Calculated properties

Within PBEsol, the (100) surface of tetragonal lanthanum iridium silicide (LaIrSi$_{3}$) [I4mm] (8.6 Å slab) is found to have an electronic DOS in a window of about ±0.2 eV centered on the Fermi energy of 0.478 states/eV per atom.
A neutral Al vacancy in InAlO3 [P63/mmc] (30-atom cell, from the pure elements) was studied in RPBE, where its defect formation energy equals 10.62 eV.